We ran r²SCAN+rVV10 on a single Mo atom adsorbed on the Ag(111) surface at a biaxial tensile strain of 1.5% and found that its distance to the nearest Ag atom (at its lowest site) is 2.83 Å, its height above the clean surface's outermost atom (at its lowest site) is 2.21 Å, its Bader charge (at its lowest site) is 0.36 e, its magnitude of its Hirshfeld spin moment (at its lowest site) is 4.67 μB and its energy in the hcp hollow less that in the fcc hollow is 0.010 eV.